DFT-r2SCAN gives Pd2FeGa [I4/mmm] a magnetic moment per atom of 0.00 μ_B/atom.
DFT-r2SCAN gives Lu3Y4Pd4 [I4/mmm] a magnetic moment per atom of 0.00 μ_B/atom.
DFT-r2SCAN gives ZrMo2O8 [C2/c] a magnetic moment per atom of 0.00 μ_B/atom.
DFT-r2SCAN gives LiTaAl2 [P4/mmm] a magnetic moment per atom of 0.00 μ_B/atom.
DFT-r2SCAN predicts that SrPbYTaO6 [R3] has a magnetic moment per atom of 0.00 μ_B/atom.
r2SCAN+rVV10 predicts that RaHgTe2 [I4/mcm] has a magnetic moment per atom of 0.00 μ_B/atom.
DFT-r2SCAN predicts that Li13Pd10H13 [Pmmm] has a magnetic moment per atom of 0.00 μ_B/atom.
DFT-r2SCAN gives Tm6Ni16Zn7 [Fm-3m] (remark: 4f moments left out) a magnetic moment per atom of 0.00 μ_B/atom.